First-principles data

AgAsF6 (space group R-3)
functional: r²SCAN
averaged Ag self-IFC: 46 N/m
averaged As self-IFC: 814 N/m
averaged F self-IFC: 181 N/m

SSeSn (space group C2/m)
functional: r2SCAN+rVV10 and r2SCAN
position of the strongest infrared absorption band: 193 cm⁻¹
intensity of the strongest IR band: 378 km/mol
combined IR intensity of all vibrational modes: 993 km/mol
highest polar longitudinal optical phonon frequency: 324 cm⁻¹

Cu2MgO3 (space group Pmmn)
functional: r²SCAN
one-dimensional rms displacement of Cu atoms at 298 K: 0.076 Å
one-dimensional rms displacement of Mg atoms at 298 K: 0.075 Å
one-dimensional rms displacement of O atoms at 298 K: 0.077 Å

AsTeTi (space group Immm)
functional: r2SCAN+SOC
remark: The undoped crystal's own electrons and holes change the coefficient by 10 μV/K or more up to 10²¹ per cm³ at 300 K, up to 10²¹ at 600 K and up to 10²¹ at 900 K, and the second set's often at heavier doping and lower temperature too. Those values, of which some even have their sign reversed, hang on the overlap, and on giving electrons and holes the same relaxation time. r2SCAN can close a real gap. HSE06 gives these bands no gap
Sc (undoped, 300 K): 22 μV/K
Sc (undoped, 600 K): 28 μV/K
Sc (undoped, 900 K): 28 μV/K

Tl2S5 (thallium pentasulfide) (space group P2_12_12_1)
functional: r2SCAN and r2SCAN+rVV10
highest polar longitudinal optical phonon frequency: 491 cm⁻¹

As4CdGa2Sn (space group I-42m), p-type carriers
functional: HSE06+SOC
thermoelectric power at room temperature and a carrier density of 1e+18 cm⁻³: 378 μV/K
thermoelectric power at room temperature and a carrier density of 1e+19 cm⁻³: 216 μV/K
thermoelectric power at room temperature and a carrier density of 1e+20 cm⁻³: 99 μV/K
thermoelectric power at room temperature and a carrier density of 1e+21 cm⁻³: 39 μV/K

Ba(OH)Cl (space group Pnma)
functional: r²SCAN
position of the strongest infrared absorption band: 678 cm⁻¹
intensity of the strongest IR band: 208 km/mol
combined IR intensity of all vibrational modes: 1333 km/mol
highest polar longitudinal optical phonon frequency: 3708 cm⁻¹

HfMoO4 (space group C2/m), T = 300 K
functional: r2SCAN+U
median vg (heat carriers, lowest-κ direction): 2.7 km s⁻¹
median phonon scattering time for heat-carrying modes in the direction of poorest heat conduction: 19 ps

GaLi3O5Si (space group Pna2_1)
functional: r²SCAN
index of refraction for a-polarized light: 1.663
refractive index nb (E ∥ b): 1.649
refractive index for light polarized along the c axis: 1.678

Cs2F6NaTi (space group C2/m)
functional: r2SCAN+U and HSE06
remark: has imaginary modes
high-frequency dielectric constant: 2.21
index of refraction (n): 1.49
n_max − n_min: 0.004
reflectance R (hν < Eg): 0.038
high-frequency polarizability α∞: 12.1 Å³ per formula unit
highest polar longitudinal optical phonon frequency: 559 cm⁻¹

NiPt3O6 (space group Cmmm)
functional: r2SCAN+U
remark: has imaginary modes
largest imaginary phonon frequency: -69 cm⁻¹
highest lattice vibrational frequency: 789 cm⁻¹

BF6In3 (space group Cmcm), electron carriers
functional: HSE06+SOC
thermoelectric power at room temperature and a carrier density of 1e+18 cm⁻³: -545 μV/K
thermoelectric power at room temperature and a carrier density of 1e+19 cm⁻³: -348 μV/K
thermoelectric power at room temperature and a carrier density of 1e+20 cm⁻³: -163 μV/K
thermoelectric power at room temperature and a carrier density of 1e+21 cm⁻³: -46 μV/K

MgTa2O6 (magnesium tantalate) (space group P321), T = 600 K
functional: r²SCAN
lattice thermal conductivity along the a axis within a single 100 nm grain: 2.5 W/(m·K)
b-axis lattice thermal conductivity of a single 100 nm grain: 2.5 W/(m·K)
c-axis lattice thermal conductivity of a single 100 nm grain: 3.5 W/(m·K)

HfN3Y2 (space group P-3m1)
functional: r²SCAN
superconducting energy gap: 0.061 meV
λL: 45 nm
coherence length: 2200 nm
phonon-enhanced Sommerfeld coefficient: 3.5 mJ/(K² mol of formula units)
N(EF) for both spins: 0.18 per eV per atom
intraband plasma frequency Ωp: 5.2 eV

F12HI2K (space group I4/mcm)
functional: r²SCAN
remark: has imaginary modes; without LO-TO splitting
ω_max(Γ): 1350 cm⁻¹

TcP3 (space group Pnma), electrons
functional: HSE06+SOC
thermoelectric power at room temperature and a carrier density of 1e+18 cm⁻³: -492 μV/K
thermoelectric power at room temperature and a carrier density of 1e+19 cm⁻³: -299 μV/K
thermoelectric power at room temperature and a carrier density of 1e+20 cm⁻³: -144 μV/K
thermoelectric power at room temperature and a carrier density of 1e+21 cm⁻³: -64 μV/K